GdErH₂Br₄ (P6̄m2) by r²SCAN+rVV10 => VB1–VB2 splitting in the spin channel of the VBM 0.28 eV
MgMnP2O7 (P21/c) by r²SCAN+U => VB1–VB2 splitting in the spin channel of the VBM 0.16 eV
CuMgP₂O₇ (P1̄) by DFT-r2SCAN => VB1–VB2 splitting in the spin channel of the VBM 0.08 eV
Gd₂SnS₅ (Pbam) by DFT-r2SCAN => VB1–VB2 splitting in the spin channel of the VBM 0.16 eV
BiMnInO₆ (P3̄1c) by r²SCAN+U => VB1–VB2 splitting in the spin channel of the VBM 0.00 eV
Hg3PuSe2Cl6 (C2/m) by r²SCAN+rVV10 => VB1–VB2 splitting in the spin channel of the VBM 0.06 eV
Li3Np2TiS6 (C2/m) by DFT-r2SCAN => VB1–VB2 splitting in the spin channel of the VBM 0.00 eV
FeCH3PO3·H2O (P21) by r²SCAN+rVV10 => VB1–VB2 splitting in the spin channel of the VBM 1.80 eV